First-principles data

At the r²SCAN level, SiO(SO4) (C2/c) shows an E<sub>form</sub> of -1.88 eV per atom.
At the r²SCAN level, rhombohedral LiReO<sub>3</sub> (lithium rhenium oxide) (R3c) shows an E<sub>form</sub> of -1.87 eV per atom.
At the r²SCAN+rVV10 level, CuAlBr4 (P-42c) shows an E<sub>form</sub> of -0.96 eV per atom.
According to r²SCAN, orthorhombic Fe<sub>5</sub>Co<sub>9</sub>NiSi<sub>5</sub> (iron cobalt nickel silicide) (Pmn2<sub>1</sub>) has an E<sub>form</sub> of -0.39 eV per atom.